With DFT-HSE06, we obtain for a substitutional zirconium impurity at the aluminum site adjacent to a substitutional sulfur impurity at the nitrogen site (Zr$_\text{Al}$–S$_\text{N}$) in AlN (defect charge 0, total spin 1, approximate point group C3v) a sum of Al atomic spin populations of 0.43 electrons, a sum of N atomic spin populations of 0.39 electrons, a sum of S atomic spin populations of 0.14 electrons and a sum of Zr atomic spin populations of 1.04 electrons.
Calculations on a substitutional chromium impurity at the aluminum site (Cr$_\text{Al}$) in alpha-Al$_{2}$O$_{3}$ in R-3c, no. 167 (spin-1/2 center with charge +2 and roughly C1 symmetry) with DD-PBE0 on HSE06 geometries yield a sum of Al atomic spin populations of 0.01 electrons, a sum of Cr atomic spin populations of 1.17 electrons and a sum of O atomic spin populations of -0.19 electrons.
With r2SCAN on HSE06 geometries, we obtain for a substitutional silicon impurity at the hafnium site adjacent to a substitutional aluminum impurity at the hafnium site (Si$_\text{Hf}$–Al$_\text{Hf}$) in baddeleyite-type HfO$_{2}$ (spin-1/2 center with charge 0 and roughly C1 symmetry) (remark: a lower, rearranged state exists) a sum of Al atomic spin populations of 0.00 electrons, a sum of Hf atomic spin populations of -0.02 electrons, a sum of O atomic spin populations of 1.02 electrons and a sum of Si atomic spin populations of -0.01 electrons.
Calculations on Al on Hf's site next to W on Hf's site in HfZrO4 in Pc (polar orthorhombic phase, Hf and Zr in alternate (001) planes, charge 0, spin 1/2, about C1 symmetry) with DD-PBE0 on HSE06 geometries yield a sum of Al atomic spin populations of 0.00 electrons, a sum of Hf atomic spin populations of 0.01 electrons, a sum of O atomic spin populations of 0.21 electrons, a sum of W atomic spin populations of 0.74 electrons and a sum of Zr atomic spin populations of 0.03 electrons.